DFT results

Calculations on a vacant aluminum site neighboring a hafnium atom occupying an aluminum lattice site (Va_Al–Hf_Al) in α-Al2O3 (charge 0, spin 1, about C1 symmetry, nucleus: O with 3 Al at 1.88 to 1.95 Å, with the most spin) with r2SCAN on HSE06 geometries yield an electric quadrupole interaction constant eQV_zz/h of O-17 of -11.8 MHz and a N↑ − N↓ in the atom's Voronoi cell of 0.722 electrons.